With LC-ωPBE-D3(BJ)/SMD//B3LYP-D4, we obtain for the aqueous cleavage of the Si-O bond of Si-OH at a corner of the cage Si4O6, whose other corners bear H (a cluster model of SiO2) by acid hydrolysis with H3O⁺ (3 extra explicit H2O, [etchant] = 1 M, associative pathway) (remark: this method missed its lab check; probably too high, as the hydronium must stay beside the bond) a relative Gibbs energy of intermediate 3 (adduct, 25 °C, separated reactants = 0) of 61.0 kJ mol⁻¹, a relative Gibbs energy of TS4 (Si-O bond breaking, 25 °C, separated reactants set to zero) of 72.2 kJ mol⁻¹ and a Gibbs free energy of the product complex relative to the separated reactants at 25 °C of 34.5 kJ mol⁻¹. Calculations on the reaction MoH2Cp2* → MoH2(cyclo[CCHCHCHCH])(Cp)* + H* on Mo(110) precovered with 10.3 CO per nm² (1.75 nm² cell) with r2SCAN+rVV10//rev-vdW-DF2 (remark: the same calculation in rev-vdW-DF2 missed its lab check on clean surfaces' barriers; the barrier may be far too high, as the path may not begin at the reactant's lowest pose; any barrier to entering the layer is left out) yield a transition-state energy referenced to the vapor-phase reactant of -1.60 eV. With CCSD(T)//ωB97X-D3(BJ), we obtain for the electron-attachment-induced cleavage of vapor-phase WCl3Br2 into neutral WCl2Br2 and the atomic chlorine anion (remark: not checked against measurements; some of this molecule's thresholds have a large triples correction) a thermodynamic threshold (T = 0 K) of -0.84 eV. With r2SCAN meta-GGA, we obtain for an O atom (neighbours In at 2.01 Å (which has 5 O), In at 2.05 Å (6 O), In at 2.24 Å (5 O); 3.49 Å from the defect) at an O vacancy holding one H (charge -1; as H on metal; the missing O was bonded to 3 In; nearest metals In at 2.0 Å, In at 2.1 Å, In at 2.3 Å, In at 3.1 Å and In at 3.3 Å) in amorphous multicomponent oxide with In, Ga and Zn cations in a mole ratio of 4:1:1 (remark: such values missed their lab check; a learned potential made the glass; metals trap two of the electrons, and in HSE06 such forms are almost never as stable as charge +1; includes a lasting rearrangement of the glass) a ¹⁷O quadrupole coupling constant (C_Q) of -5.44 MHz and an electric field gradient asymmetry parameter of 0.71. Calculations on thermal ALD of Co on Co(0001) from Co[CH3C(NCH3)2]2, then HCOOH (doses: 10 Pa for 2 s then 100 Pa for 10 s, with 5 s purges, Me-amd: N,N'-dimethylacetamidinate) with a mean-field microkinetic model on rev-vdW-DF2 (worse than guessing on published processes) (remark: this model missed its lab check; may miss an oxide, with no Hubbard U; the model has no sink for the precursor's carbon, so any that stays limits growth; saturation is unsure, as dense layers rebuild the surface; the precursor may go on decomposing, so the real window may end far lower; the film may be impure) yield an ALD window lower temperature limit, 50–400 °C scan of 325 °C. With PBEsol on HSE06 geometries, we obtain for Pt on Zr's site in monoclinic ZrO2 in P21/c (charge +2, spin 1, about C1 symmetry, nucleus: Zr with 7 O at 2.06 to 2.26 Å, 4.33 Å from the atom with the most spin) (remark: hardly checked against measurements for such a metal; a lower, rearranged state exists; the isotropic part is numerically unsure by about 3 MHz; the isotropic part lacks core polarization) an isotropic ⁹¹Zr HFCC of -3.72 MHz. Calculations on the reaction CH3CH2OH* → CH2CH2OH* + H* on Rh(111) precovered with 1.9 (MeCp) per nm² (1.57 nm² cell) with r2SCAN+rVV10//rev-vdW-DF2 (remark: not checked against measurements; the slab's lower magnetic state isn't used) yield a reaction energy with each species adsorbed separately of -0.10 eV. With r2SCAN+rVV10, we obtain for the initially bare (100) surface of VN after replacing 6.0 N per nm² with 3 Cl each (simulation cell with a 0.67 nm² cross-section parallel to the surface) (remark: a rebuilt layer, which a real surface needn't reach; from a provisional projection; its electronic state is in doubt) a mean Cl–V pair ICOHP for added Cl located more than 0.6 Å below the topmost of its 3 bonded V of -2.22 eV and a mean chlorine–vanadium bond order from ICOBI for added chlorine that is 3-fold coordinated by vanadium and sits over 0.6 Å below at least one of those atoms of 0.34. With r2SCAN meta-GGA, we obtain for a Ga vacancy near the interface of pseudomorphic Al0.5Ga0.5N on GaN(0001) (1.0 Å into the Al0.5Ga0.5N from interface 2, the N face, (000-1), of GaN against Al0.5Ga0.5N, at a site bonded to 4 N, Fermi level at the VBM of GaN, against α-Ga) (remark: one site in one model; not checked against measurements) a defect formation energy in charge state 0 of 7.46 eV, a defect formation energy in charge state -1 of 8.28 eV, a defect formation energy in charge state -2 of 9.55 eV and a defect formation energy in charge state -3 of 11.15 eV. With r2SCAN meta-GGA, we obtain for phosphorus substituted on an Si site at the coincidence interface of tetragonal MoSi2(110) with TiN(001) (one solute per 1.06 nm² of interface, lattice-matched at 6:12 surface cells with a 1.7° twist, mismatch strain of 2.7% and -3.8% taken up by TiN) (remark: not checked against measurements; an idealized interface, with no sites tried inside the TiN) a surface segregation energy from a substitutional site in bulk MoSi2 to the TiN fracture surface (negative if favorable) of 0.84 eV. Calculations on a nearest-neighbor Fe_Ga–Be_Ga pair in GaN (charge 0, spin 3, about C1 symmetry, nucleus: Ga with 4 N at 1.93 to 1.95 Å, 5.52 Å from the atom with the most spin) with HSE06 hybrid DFT (remark: a state with opposed spins is lower; not HSE06's ground state; the isotropic part lacks core polarization) yield a ⁶⁹Ga principal hyperfine coupling constant (smallest in magnitude) of -15.8 MHz, a gallium-69 hyperfine parameter along the principal axis of second-strongest coupling of -16.1 MHz and a gallium-69 hyperfine parameter along the principal axis of strongest coupling of -16.3 MHz. Calculations on the etch step *AlBr2 + HBr(g) → *AlBr2-Br + H (on 1 Br) (HBr splitting its H-Br bond; once the site has reacted with 2 HBr) on amorphous Al2O3 with no adsorbates or capping groups (initial Al coordination: O at 1.70, O at 1.78, O at 1.83, Br at 2.29 Å, lateral cell area 1.11 nm²) with HSE06-D3(BJ)//r2SCAN+rVV10 (remark: one patch of a glass that a learned potential made; the path only exchanges a proton, and ends with the molecule whole; the reference surface relaxed to a lower form; the site starts with other ligands than the equation's) yield a theoretical E_gap (thin slab, incl. surface states, TS) of 4.52 eV.